First-principles data

Q: What does r2SCAN meta-GGA give for CsAgF3 in I4/mcm?
A: The ρ_calc is 5.53 g cm⁻³, the decomposition energy ΔE_d (compound minus competing phases) is -40 meV per atom and the E_coh per atom is 3.32 eV atom⁻¹.